gaseous Si(nPr)(OMe), name: methoxo(propyl)silicon by binary-encounter-Bethe (BEB) theory on G0W0 levels//ωB97X-D3(BJ) (remark: this method missed its lab check) => peak electron-impact TICS 17.5 Å²
gaseous InHMe2, name: hydridodimethylindium by binary-encounter-Bethe (BEB) theory on Hartree-Fock orbitals with an ωB97M-V threshold (remark: this method missed its lab check) => peak electron-impact TICS 10.7 Å²
gaseous Ti(NMe2)(OH), name: (dimethylamido)(hydroxo)titanium by binary-encounter-Bethe (BEB) theory on G0W0 levels//ωB97X-D3(BJ) (remark: not checked against measurements) => peak electron-impact TICS 15.6 Å², energy of the electron-impact ionisation cross-section maximum 76 eV
gaseous W(PF3)2, name: bis(trifluorophosphine)tungsten by binary-encounter-Bethe (BEB) theory on G0W0 levels//ωB97X-D3(BJ) (remark: not checked against measurements) => peak electron-impact TICS 19.3 Å², energy of the electron-impact ionisation cross-section maximum 89 eV
gaseous [AlMe2Cl]2, name: chlorodimethylaluminium dimer by binary-encounter-Bethe (BEB) theory on Hartree-Fock orbitals with an ωB97M-V threshold (remark: this method missed its lab check) => peak electron-impact TICS 22.9 Å²
gaseous CaI, name: calcium monoiodide by binary-encounter-Bethe (BEB) theory on G0W0 levels//ωB97X-D3(BJ) (remark: this method missed its lab check) => peak electron-impact TICS 11.4 Å²
gaseous Te(SiH3), name: (silyl)tellurium by binary-encounter-Bethe (BEB) theory on G0W0 levels//ωB97X-D3(BJ) (remark: this method missed its lab check) => peak electron-impact TICS 10.6 Å²
gaseous N2F4, name: tetrafluorohydrazine by binary-encounter-Bethe (BEB) theory on G0W0 levels//ωB97X-D3(BJ) (remark: this method missed its lab check) => peak electron-impact TICS 7.86 Å²